Task: estimate the HSE06 on r2SCAN+rVV10 geometries result for I41/amd TiO$_{2}$ (anatase) as a freestanding (110) slab 10 cation layers thick (clean surface) (remark: not checked against measurements; these methods wrongly put other TiO2 phases below rutile).
Answer: energy relative to the bulk rutile (P42/mnm) phase 296.3 meV per cation and energy of the crystal that it was cut from relative to the bulk rutile (P42/mnm) phase -91.7 meV per cation